Computed values

DFT (r2SCAN) run on orthorhombic CsCdHfF7 (cesium cadmium hafnium fluoride) in Cmcm finished: electric field gradient (EFG) V_zz at hafnium nuclei = 5.04 ×10²¹ V/m², asymmetry parameter of the electric field gradient at Hf = 0.38, abs(C_Q) for Hf = 411 MHz, highest Hf NQR frequency = 86.7 MHz
r2SCAN+rVV10 run on triclinic C16H20CoMo6N6O22 in P-1 finished: electric field gradient (EFG) V_zz at cobalt nuclei = -10.7 ×10²¹ V/m², asymmetry parameter of the electric field gradient at Co = 0.93, abs(C_Q) for Co = 109 MHz, highest Co NQR frequency = 21.1 MHz
r2SCAN+rVV10 run on orthorhombic Cs2KAlSb2 (cesium potassium aluminum antimonide) in Ibam finished: electric field gradient (EFG) V_zz at antimony nuclei = -18.2 ×10²¹ V/m², asymmetry parameter of the electric field gradient at Sb = 0.26, abs(C_Q) for Sb = 239 MHz, highest Sb NQR frequency = 70.7 MHz
r2SCAN+rVV10 run on RbUTaS6 in P312 finished: electric field gradient (EFG) V_zz at tantalum nuclei = -11.2 ×10²¹ V/m², asymmetry parameter of the electric field gradient at Ta = 0.00, abs(C_Q) for Ta = 858 MHz, highest Ta NQR frequency = 184 MHz, electric field gradient (EFG) V_zz at sulfur nuclei = 2.62 ×10²¹ V/m², asymmetry parameter of the electric field gradient at S = 0.57